First-principles data

monoclinic Ni₅S₈ in C2/m; DFT-PBE; volume per atom 15.5 Å^3/atom